Calculated properties

At the HSE06 on r2SCAN geometries level, a Zn atom (bonded to 4 O; 3.64 Å from the defect) at interstitial H (charge -1; as a hydroxyl; nearest metals Ga at 2.4 Å, Ga at 2.4 Å, Zn at 2.5 Å, In at 3.1 Å and In at 3.2 Å) in amorphous InGaZnO4 (cooled at 3 K/ps) (remark: such values missed their lab check; a learned potential made the glass; metals trap two of the electrons, and in HSE06 such forms are almost never as stable as charge +1; includes a lasting rearrangement of the glass) shows a zinc-67 quadrupolar coupling C_Q of 21.4 MHz.

According to ωB97M-V//ωB97X-D3(BJ), gaseous Ni(PMe3) (name: (trimethylphosphine)nickel) (remark: a ground state's spin is unsure) has a singlet–triplet electronic energy gap (ET − ES) of 0.12 eV.

At the HSE06-D3(BJ)//r2SCAN+rVV10 level, the ligand transfer F* + HCl → Cl* + HF, which hands Cl to a top Al atom (originally bonded to 4 F and 2 O) on a-AlOF (surface unit cell of 1.39 nm²) (remark: r2SCAN+rVV10 missed its lab check on barriers; a higher saddle may lie on the way; one site of one small amorphous model; the barrier may be largely the molecule's release from another site; the saddle may be that of another motion; the starting site has a lower form) shows an activation energy from the adsorbed state of 0.85 eV, a transition state energy with respect to the separated reactants of 0.21 eV, a backward barrier from an intermediate of 0.65 eV and an overall energy barrier, desorption included (largest energy rise from any state to any later state) of 0.85 eV.

According to PBEsol, 4-atom platinum cluster on the (111) surface of copper (lowest-energy geometry found, no chemical reaction with the support) (remark: the same calculation in r2SCAN+rVV10 missed its lab check; a larger cell may hold a lower, longer shape) has a binding energy per atom relative to isolated adatoms (positive = bound) of 0.53 eV, a dissociation energy for loss of one atom as an isolated adatom of 0.65 eV, a per-atom energy with the bulk metal as zero of 0.97 eV and an energy to split into supported clusters of 2 and 2 atoms of 1.02 eV.

According to rev-vdW-DF2, a single Mo adatom on Si(111), with one CH3 on each top Si atom (unreacted on the surface) (remark: the same calculation in r2SCAN+rVV10 missed its lab check; an atom lies within the surface) has a binding energy relative to the free atom (positive = bound) of 2.51 eV.

At the r2SCAN+rVV10 level, the reaction Hf-N + NH3 → Hf-NH2 + H-N of one molecule with one Hf-N bond in Hf₂Si₂O₅N₂ (amorphous) (at the saddle point for one representative bond, initial d(Hf–N) = 2.38 Å, attacked Hf bound to 4 O + 2 N, leaving N to 2 Si + 2 Hf, initial angles to the bond at N = 94°, 96°, 141°) (remark: a learned potential made the glass; other bonds change too; the highest of 2 saddles) shows a magnitude of the imaginary frequency with all other glass atoms fixed of 624 cm-1, a separation between the Hf under attack and the departing N of 3.42 angstrom, a distance between the attacked Hf and the N of the molecule of 2.27 angstrom, a distance between the N of the molecule and the transferred H of 2.12 angstrom and a separation between the departing nitrogen and the hydrogen being transferred of 1.02 angstrom.

At the r2SCAN level, Mg on Si's site in 4H-SiC in P63mc (4H polytype, charge -2, C3v symmetry, local vibrational mode: the 3rd highest of 4, mostly of atoms other than the defect's Mg, degenerate, in a phonon gap) (remark: its lab check passed, but had no case like this) shows a harmonic frequency of 703 cm-1 and a harmonic wavenumber ν̃ of the ²⁶Mg-labelled defect (²⁶Mg replacing ²⁴Mg) of 701 cm-1.

At the transition-state theory on r2SCAN+rVV10 level, the reaction O-[C4H12NSi]* + AlMe3 → O-AlMe2* + [C4H12NSi]Me (AlMe3 = trimethylaluminium) at a full inhibitor layer of bis(dimethylamino)dimethylsilane (bound by SiMe2(NMe2)2 + H* → SiC4H12N* + C2H7N; 1.8 per nm²), less one molecule per cell, on amorphous Al2O3 with 7.2 OH per nm² (1.11 nm² cell, gas at 10 Pa) (remark: not checked against measurements; from a constrained structure, not a true saddle; one patch of a glass that a learned potential made; other bonds change too; the slab has a lower form; with estimated vibrations) shows a lg(r_net / s⁻¹) per site, competing pathways excluded, T = 150 °C of -3.0, a lg(r_net / s⁻¹) per site, competing pathways excluded, T = 250 °C of 0.1 and a lg(r_net / s⁻¹) per site, competing pathways excluded, T = 350 °C of 1.3.

At the scalar-relativistic r2SCAN level, an isolated pair of neutral N and Fe atoms (lowest electronic state found) shows an energy gap between the two lowest electronic configurations found at 0.4 Å of 0.25 eV, an energy gap between the two lowest electronic configurations found at 0.45 Å of 0.42 eV, an energy gap between the two lowest electronic configurations found at 0.5 Å of 0.20 eV, an energy gap between the two lowest electronic configurations found at 0.6 Å of 0.98 eV, an energy gap between the two lowest electronic configurations found at 1.1 Å of 0.79 eV and an energy gap between the two lowest electronic configurations found at 1.2 Å of 0.25 eV.

At the r2SCAN ΔSCF on r2SCAN+rVV10 geometries level, a Si atom (in a molecule with no bond to the surface; bonded to O and 3 C) of intact adsorbed SiMe3(OEt) on α-cristobalite SiO2(101) with 4.9 single silanols per nm² (coverage 0.61 per nm²) (remark: its lab check passed, but had no case like this) shows a Si 2p3/2 BE (vs. E_vac of the adsorbate-free surface, one-point calibration to experiment) of 106.41 eV, a ΔEB(Si 2p3/2) relative to the substrate line of -2.23 eV, a Si 2p3/2 CLS in the initial-state approximation, relative to the substrate peak of -1.92 eV and a screening component of the substrate-referenced silicon 2p3/2 binding-energy shift of -0.31 eV.

According to RPBE, P-doped Rh Σ5 (310)[001] symmetric tilt grain boundary (fcc) (0.91 nm² per solute atom) (remark: only its sign in r2SCAN was checked against measurements) has a free-surface minus interface segregation energy per solute atom (Rice-Wang, negative = embrittling), with the most stable site on either fracture surface of -0.67 eV.

According to transition-state theory on HSE06-D3(BJ)//r2SCAN+rVV10, the reaction H* + H* → H2(g) (recombinative desorption) at neighbouring atoms of two dimers in one row (Ge-H and Ge-H) on H-covered Ge(001)-2×1, strained by +1.5% in its plane (surface cell area 2.64 nm²) (remark: r2SCAN+rVV10 missed its lab check on barriers) has a log10 of the rate constant in s⁻¹ at 300 °C of -1.6, a log10 of the rate constant in s⁻¹ at 400 °C of 0.6 and a log10 of the rate constant in s⁻¹ at 500 °C of 2.3.

According to ωB97M(2)//PBE0-D3(BJ), the gas-phase reaction TaCl4(OiPr) → TaCl4(OH) + propene (remark: not checked against measurements) has a reaction enthalpy change, ΔH_rxn (298 K) of 98.0 kJ/mol.

At the HSE06 level, an Al-for-Si substitution neighboring interstitial O (Al_{Si}–Oᵢ) in beta-silicon nitride (charge 0, spin 1/2, about C1 symmetry, nucleus: Si with 4 N at 1.72 to 1.74 Å, 3.07 Å from the atom with the most spin) shows an integrated spin magnetization in the atom's Voronoi volume of 0.001 electrons, a net s-electron spin within the atom's projector augmented-wave sphere of -0.001 electrons, a p contribution to the site's PAW-sphere spin magnetisation of -0.004 electrons and a d contribution to the site's PAW-sphere spin magnetisation of 0.003 electrons.

At the RPBE-D3//r2SCAN+rVV10 level, atomic O adsorbed on fluorinated monoclinic ZrO2(-111), with 18.0 F per nm² (surface concentration 0.75E14 cm-2) (remark: not checked against measurements; the surface is metastable, as it has a lower form; a bond of the surface opens) shows an adsorption energy (negative if bound) of -1.73 eV and an adsorption energy relative to ½ O₂ of 1.16 eV.

According to PBE0-D3(BJ)//ωB97X-D3(BJ), electron-impact ion-pair formation from gas-phase Ag(C₂H₄) giving C₂H₄⁺ + Ag⁻ (remark: not checked against measurements) has a thermochemical onset at 0 K of 9.19 eV.